Compound & Symmetry & Case & Functional & Result \\
\hline
Ba3Mo2O9 & R-3c & - & AMSET without the carriers' screening of phonons (r²SCAN's bands fitted to HSE06's, with spin-orbit coupling) & polar optical phonon (POP) fraction of intrinsic electron scattering at 900 K 98 %; AMSET n-type PF_best/PF_worst at 900 K and the optimal doping for the best axis 1.8; (S²σ)_max along the best-performing axis (n-type, T = 900 K, AMSET) 0.7 μW/(cm K²); electrical conductivity at an electron concentration of 10¹⁹ cm⁻³ and 900 K (AMSET) 0.00 S/cm; AMSET-calculated mobility at 900 K for an electron concentration of 10¹⁹ cm⁻³ 0.0 cm2/V·s \\
monoclinic O6 Sr1 W2 & C2/m & - & AMSET without the carriers' screening of phonons (r²SCAN's bands fitted to HSE06's, with spin-orbit coupling) & polar optical phonon (POP) fraction of intrinsic electron scattering at 900 K 94 %; AMSET n-type PF_best/PF_worst at 900 K and the optimal doping for the best axis 12.5; (S²σ)_max along the best-performing axis (n-type, T = 900 K, AMSET) 3.7 μW/(cm K²); electrical conductivity at an electron concentration of 10¹⁹ cm⁻³ and 900 K (AMSET) 0.00 S/cm; AMSET-calculated mobility at 900 K for an electron concentration of 10¹⁹ cm⁻³ 0.0 cm2/V·s \\
rhombohedral Cd1 In1 P1 S1 & R3m & - & AMSET without the carriers' screening of phonons (r²SCAN's bands fitted to HSE06's, with spin-orbit coupling) & polar optical phonon (POP) fraction of intrinsic electron scattering at 900 K 95 %; AMSET n-type PF_best/PF_worst at 900 K and the optimal doping for the best axis 1.2; (S²σ)_max along the best-performing axis (n-type, T = 900 K, AMSET) 6.7 μW/(cm K²); electrical conductivity at an electron concentration of 10¹⁹ cm⁻³ and 900 K (AMSET) 147 S/cm; AMSET-calculated mobility at 900 K for an electron concentration of 10¹⁹ cm⁻³ 92 cm2/V·s \\
rhombohedral In6 Mo1 O12 & R$\bar{3}$ & - & AMSET without the carriers' screening of phonons (r²SCAN's bands fitted to HSE06's, with spin-orbit coupling) & polar optical phonon (POP) fraction of intrinsic electron scattering at 900 K 98 %; AMSET n-type PF_best/PF_worst at 900 K and the optimal doping for the best axis 1.1; (S²σ)_max along the best-performing axis (n-type, T = 900 K, AMSET) 1.0 μW/(cm K²); electrical conductivity at an electron concentration of 10¹⁹ cm⁻³ and 900 K (AMSET) 0.00 S/cm; AMSET-calculated mobility at 900 K for an electron concentration of 10¹⁹ cm⁻³ 0.0 cm2/V·s \\
orthorhombic Ca1 Co2 O4 & Pnma & - & AMSET without the carriers' screening of phonons (r²SCAN's bands fitted to HSE06's, with spin-orbit coupling) & polar optical phonon (POP) fraction of intrinsic electron scattering at 900 K 87 %; AMSET n-type PF_best/PF_worst at 900 K and the optimal doping for the best axis 2.2; (S²σ)_max along the best-performing axis (n-type, T = 900 K, AMSET) 7.0 μW/(cm K²); electrical conductivity at an electron concentration of 10¹⁹ cm⁻³ and 900 K (AMSET) 1 S/cm; AMSET-calculated mobility at 900 K for an electron concentration of 10¹⁹ cm⁻³ 1 cm2/V·s \\
tetragonal Ag1 Ge1 In1 Se4 & I$\bar{4}$ & - & AMSET without the carriers' screening of phonons (r²SCAN's bands fitted to HSE06's, with spin-orbit coupling) & polar optical phonon (POP) fraction of intrinsic electron scattering at 900 K 95 %; AMSET n-type PF_best/PF_worst at 900 K and the optimal doping for the best axis 1.4; (S²σ)_max along the best-performing axis (n-type, T = 900 K, AMSET) 6.5 μW/(cm K²); electrical conductivity at an electron concentration of 10¹⁹ cm⁻³ and 900 K (AMSET) 114 S/cm; AMSET-calculated mobility at 900 K for an electron concentration of 10¹⁹ cm⁻³ 71 cm2/V·s \\
rhombohedral Ge1 In1 Te3 & R$\bar{3}$ & temperature: 900, bands: hse06, carriers: electrons, doping: 19 & AMSET without the carriers' screening of phonons (r²SCAN's bands fitted to HSE06's, with spin-orbit coupling) & polar optical phonon (POP) fraction of intrinsic electron scattering at 900 K 86 %; electron POP scattering rate at 900 K (undoped crystal) 133.0 per ps; AMSET-predicted Seebeck coefficient α at 900 K for 10¹⁹ cm⁻³ electron doping -428 μV/K \\
tetragonal Ag1 Be2 Ga1 Te4 & I$\bar{4}$2m & - & AMSET without the carriers' screening of phonons (r²SCAN's bands fitted to HSE06's, with spin-orbit coupling) & polar optical phonon (POP) fraction of intrinsic electron scattering at 900 K 97 %; AMSET n-type PF_best/PF_worst at 900 K and the optimal doping for the best axis 1.2; (S²σ)_max along the best-performing axis (n-type, T = 900 K, AMSET) 10.9 μW/(cm K²); electrical conductivity at an electron concentration of 10¹⁹ cm⁻³ and 900 K (AMSET) 71 S/cm; AMSET-calculated mobility at 900 K for an electron concentration of 10¹⁹ cm⁻³ 44 cm2/V·s \\